{"compound": "RbMo2NiO7", "space_group": "P2/c", "method": "PBE+U", "calculated gap between occupied and unoccupied bands at the sampled k-points (may overestimate the band gap, reported as 0 below 0.1 eV) [eV]": 0.00}